Crystal & Space group & System & Theory & Remark & Result & observed \\
\hline
B2 LuAu & Pm-3m & - & PBE & - & bulk modulus 96 GPa & - \\
SnGe & R$\bar{3}$m & under biaxial strain of -4.5% in the (11$\bar{2}$0) plane & PET-OMat-S (machine-learned potential) & - & E$_{strain}$ 33.45 meV/atom; mean in-plane stress σ$_∥$ (positive = tensile) -3.727 GPa & - \\
CdHgSeTe & Pmm2 & -2% biaxial strain in the (001) plane & PET-OMat-S (machine-learned potential) & - & cell volume per atom 33.0 Å³/atom & - \\
ZrNb3O8 & Cm & on the lattice of ZrTi3O8 & PBE & - & calculated E$_g$ 0.00 eV & - \\
SnPdCu$_2$ & Fm$\bar{3}$m & - & PBEsol & without LO-TO splitting & ω$_{max}$(Γ) 190 cm^-1 & - \\
Nb4CN3 & P3m1 & -1.5% biaxial strain in the (0001) plane & PBE & - & density of states N(E) averaged over approximately E$_F$ ± 0.2 eV 0.357 states/eV per atom; E$_{strain}$ 5.503 meV/atom; mean in-plane stress σ$_∥$ (positive = tensile) -4.514 GPa & - \\
SnCd$_2$MgO$_4$ & Amm2 & - & LAK & - & m$_e$* 0.38 m₀ & - \\
PdNi$_7$ & Fm$\bar{3}$m & - & MACE-MPA-0 (machine-learned potential) & - & G$_H$ 91.97 GPa; Hill-averaged Young's modulus 240.3 GPa; elastic stiffness constant C$_{11}$ 280.6 GPa; elastic stiffness constant C$_{12}$ 169.7 GPa; elastic stiffness constant C$_{44}$ 129.1 GPa; ν$_{VRH}$ 0.306 & - \\
Ti$_8$N$_5$ & P$\bar{4}$m2 & under biaxial strain of -0.75% in the (100) plane & r2SCAN & - & lattice parameter c 8.530 Å; theoretical density 5.030 g/cm³; mean nearest-neighbour (NN) spacing 2.043 Å; minimum first-shell distance around N 1.994 Å; maximum distance from N to its first-shell neighbors 2.185 Å; strain perpendicular to the (100) plane 0.748 % & - \\
γ-CuI & F-43m & - & GW (G0W0 from PBE) & - & calculated lowest direct band-gap energy E$_{dir}$ 1.900 eV & band gap = 2.95 eV (sphalerite, 298 K, direct) \\
Sc$_7$BN$_8$ & Cmmm & - & PET-OMAD-S (machine-learned potential) & - & formation enthalpy -1.58 eV atom⁻¹ & - \\
Al$_3$GaAs$_4$ & P$\bar{4}$m2 & - & GFN1-xTB (tight binding) & - & cell volume per atom 22.2 Å³/atom & - \\